compound	symmetry	system	method	surface energy per unit area [J/m^2]
PtNiSi2	Pmn21	(100) surface, 7.0 Å film	DFT (PBEsol)	1.87